Within HSE06 hybrid DFT, monoclinic RbSr₃Cu₁₁CoO₁₆ (C2/m) is found to have a formation energy per atom of -1.17 eV/atom.
Within r²SCAN+rVV10, the neutral selenium vacancy (V_Se) in trigonal CaCdSe₂ (P3m1) (Se-rich growth conditions) is found to have a formation enthalpy of 2.83 eV.
Within r2SCAN meta-GGA, monoclinic Ni₂IrPt₂ (P2/m) is found to have a D_calc of 17.32 g/cm^3, a signed distance to the hull of all other phases (positive above) of 40 meV per atom, a cohesion energy of 5.62 eV/atom and a total density of states (TDOS) at EF of 0.99 per eV per atom.
Within r²SCAN+U, tetragonal Ca₁₀NiCr₉O₄₀ (I-4m2) is found to have a cell volume per atom of 13.6 A^3/atom.
LiGd7Cu15TaO32 (P1) was studied in r²SCAN+U, where its rigidity modulus equals 69 GPa and its Young's modulus equals 182 GPa.
The (10-13) facet of hexagonal Lu₂ReRu₃ (P6₃/mmc) was studied in r2SCAN meta-GGA, where its surface formation energy equals 2.28 J m-2.
Within HSE06 hybrid DFT, rhombohedral KYSe₂ (R-3m) is found to have a calculated minimum direct band gap of 3.67 eV and a calculated E_gap with SO coupling of 2.62 eV.
orthorhombic Pb₂HfS₄ (Pbam) was studied in HSE06 hybrid DFT, where its calculated E_gap equals 1.80 eV.
Within r²SCAN+U, orthorhombic LiNiVO₄ (Pnma) is found to have a ΔE for the lowest-energy site swap of two unlike atoms of 0.35 eV.
Within r2SCAN meta-GGA, UWC2 (Pnma) is found to have a formation energy per atom of -0.38 eV/atom.
The (01-14) facet of trigonal GeSi₄H₂ (P-3m1) was studied in r²SCAN+D4, where its surface formation energy equals 1.10 J m-2.
Within r2SCAN meta-GGA, the neutral oxygen vacancy (V_O) in cubic perovskite SrCrO₃ (Pm-3m) (O-rich growth conditions) is found to have a formation enthalpy of 2.26 eV.
The (421) facet of monoclinic Co₅Ni₂ (C2/m) was studied in r2SCAN meta-GGA, where its surface formation energy equals 2.63 J m-2.
Within r2SCAN meta-GGA, orthorhombic Co₄Ni₅Ge (Cmmm) is found to have a cell volume per atom of 10.9 A^3/atom.
KAuC (Cmcm) was studied in r2SCAN meta-GGA (remark: with spin-orbit coupling), where its signed distance to the hull of all other phases (positive above) equals 32 meV per atom.
Within r2SCAN meta-GGA, the (001) surface of Rb3AlO3 (C2/m) is found to have a surface formation energy of 0.48 J m-2.
Within r2SCAN meta-GGA, Zr3TaMo4C8 (P63/mmc) is found to have a formation energy per atom of -0.52 eV/atom.
Within DFT (PBEsol), the (001) facet of orthorhombic Ti₅WAlSnO (Pmn2₁) is found to have a surface formation energy of 2.54 J m-2.
The (10-10) surface of Ho2ScHfRe6Os2 (P3m1) was studied in r2SCAN meta-GGA, where its surface formation energy equals 2.49 J m-2.
Within r2SCAN meta-GGA, the (211) facet of cubic Zr₁₂ZnAl₃ (Im-3m) is found to have a surface formation energy of 1.93 J m-2.
The (112) surface of MgRhP (Pnma) was studied in r2SCAN meta-GGA, where its E_vac − EF equals 4.19 eV.
Within r²SCAN+rVV10, orthorhombic BiInTe (Pnma) is found to have a degree of elongation of the equilibrium particle shape of 1.06, a particle flatness (Wulff model) of 1.36, an area fraction of the dominant facet family in the Wulff shape of 46 %, a weighted surface energy of the Wulff shape of 0.48 J m-2, a formation energy at a particle size of 5 nm of -0.167 eV/atom and a sphericity of the equilibrium crystal shape of 0.91.
The (103) facet of orthorhombic Y₂Po₃ (Fddd) was studied in r2SCAN meta-GGA, where its surface formation energy equals 0.36 J m-2.
Interstitial H in Li2Ca2MgSn2Te6 (R-3m) was studied in r²SCAN, against HSE06's band edges, where its donor energy level below the bottom of the conduction band equals 1.04 eV, its acceptor level above the VBM equals 0.26 eV, its depth of the deepest CTL from the closest band edge equals 0.26 eV and its H⁺ interstitial formation energy at the valence band edge equals 1.61 eV.